DFT results

Crystal; Space group; System; Method; Remark; Result; experiment
Mg2Cd2STe3; Cm; -2.4% biaxial strain in the (001) plane; r2SCAN; without LO-TO splitting; top zone-centre optical mode 298 cm⁻¹; -
Mg4NiRh; No. 65; under biaxial strain of -1% in the (010) plane; HSE06; -; V/N 16.6 Å³ per atom; -
TaCuAl; No. 107; -; MS1; -; V/N 14.5 Å³ per atom; -
CsRbAs2H2; Cm; -; AFQMC; -; cohesive energy 2.396 eV per atom; -
CaYSbS; No. 160; -; r2SCAN; -; "crystal density 4.352 g/cc; mean nearest-neighbor separation 2.954 Å; lattice constant a 4.233 Å; c 20.86 Å; mean distance d_avg of the 6 nearest atoms from the Sb site 3.055 Å"; -
Ga2AlN3; No. 119; under biaxial strain of -0.75% in the (110) plane; PBEsol+D3(BJ); -; "E(ε) − E(0) 0.997 meV per atom; direction-averaged in-plane stress σ_ip (positive for tension) -1.976 GPa"; -
MgCdZn2S4; No. 111; under biaxial strain of +2% in the (001) plane, other dimensions fixed; mBEEF; -; calculated electronic band gap 2.72 eV; -
Ba2SrNiO4; No. 15; -; r2SCAN; -; formation enthalpy -2.38 eV per atom; -
1T-HfSe2; P-3m1; -; PET-OMAD-S+D3(BJ) (machine-learned potential); -; "mean κ_lat (T = 300 K) 6.310 W/(m K); phonon thermal conductivity perpendicular to the c-axis at room temperature 8.207 W/(m K); lattice thermal conductivity κ_L along c at room temperature 2.517 W/(m K); isotropic average of the lattice thermal conductivity tensor at room temperature in the absence of isotopic disorder 6.396 W/(m K)"; -
zinc-blende ZnSe; F-43m; at 0.5 GPa; LDA; -; calculated smallest direct gap 1.277 eV; ZnSe (F-43m) at ambient pressure: band gap 2.6 eV (300 K)
B5N3As2; Imm2; -; PBEsol; -; formation enthalpy -0.30 eV per atom; -
Mg3Zn2O5; Immm; at 2 GPa; PBEsol; -; "min. optical phonon freq. at Γ (imag. as negative) 130.0 cm⁻¹; mean κ_lat (T = 300 K) 13.37 W/(m K); isotropic average of the lattice thermal conductivity tensor at room temperature in the absence of isotopic disorder 13.63 W/(m K)"; -
CoRh2Pt; No. 119; -; HSE06; -; magnetization M 0.96 μB per atom; -
Ta4Nb4Ni3Pd; I4mm; -; PBEsol; -; "density of states within about 0.4 eV of the Fermi energy 0.823 states/eV per atom; mixing enthalpy with respect to P4/nmm TaNbPd and P4/nmm TaNbNi 10.81 meV per atom"; -
Ga2Sb2S3Te3; R-3m; -; HISS+SOC; -; calculated electronic band gap 0.00 eV; -
half-Heusler MgPtSb; F-43m; -; HSE06; doubtful: it includes the strain energy of another functional's geometry; formation enthalpy -0.85 eV per atom; -
CsCuTe; No. 194; -; PBEsol; -; formation enthalpy -0.56 eV per atom; -
Cd3HgZn2Te6; P3m1; -; PET-OMat-S (machine-learned potential); without LO-TO splitting; top zone-centre optical mode 176 cm⁻¹; -
SnGeSi; No. 156; under biaxial strain of +2% in the (0001) plane, other dimensions fixed; revTPSS; -; density of states within about 0.2 eV of the Fermi energy 0.043 states/eV per atom; -
V4CN3; No. 25; -; PBEsol+DMFT; -; "largest long-lived d-shell local moment in the paramagnetic state 0.178 μB; largest equal-time local magnetic moment of any d shell 1.698 μB; QP mass enhancement 1.267"; -
KYSSe; R3m; -; PBEsol; -; effective mass of electrons 0.53 m0; -
ordered Cd0.2Zn0.8S; No. 160; -; Stillinger-Weber (force field); -; V/N 20.7 Å³ per atom; -
mercuric molybdate; No. 15; [100] axis strained uniaxially by +0.8%; PBEsol; -; calculated smallest direct gap 2.370 eV; -
V3WGa2C2; No. 156; -; r2SCAN; -; "phonon resistivity ρ_ph perpendicular to c at room temperature 15.90 μΩ cm; ρ_c (phonon-limited, 300 K) 100.6 μΩ cm; electron-phonon coupling parameter 0.330; electronic mean free path at room temperature 6.036 nm"; -
CsKLi2ZrS4; No. 3; -; HSE06; without LO-TO splitting; top zone-centre optical mode 444 cm⁻¹; -
Sc3Pt2Al; No. 71; under biaxial strain of -3% in the (001) plane; PBEsol; -; min. optical phonon freq. at Γ (imag. as negative) 62.20 cm⁻¹; -
KScCdF6; No. 149; -; PBEsol; -; effective mass of electrons 0.71 m0; -
TaFeNi2; No. 139; -; r2SCAN; -; V/N 12.4 Å³ per atom; -
ScZrRhCu; F-43m; +2.25% biaxial strain in the (001) plane, other dimensions held; LDA+SOC; -; calculated electronic band gap 0.00 eV; -
Sr4SnTe5; No. 139; [001] axis strained uniaxially by -1.5%; HSE06; -; calculated electronic band gap 1.23 eV; -
TiSi3C4; No. 156; [0001] axis strained uniaxially by +1.6%; PBEsol; -; "min. optical phonon freq. at Γ (imag. as negative) 103.7 cm⁻¹; mean κ_lat (T = 300 K) 121.5 W/(m K); phonon thermal conductivity perpendicular to the c-axis at room temperature 160.0 W/(m K); lattice thermal conductivity κ_L along c at room temperature 44.59 W/(m K); isotropic average of the lattice thermal conductivity tensor at room temperature in the absence of isotopic disorder 136.4 W/(m K)"; -
Zr3SSeTe4; No. 156; under biaxial strain of -2% in the (0001) plane; EV93; -; density of states within about 0.2 eV of the Fermi energy 0.246 states/eV per atom; -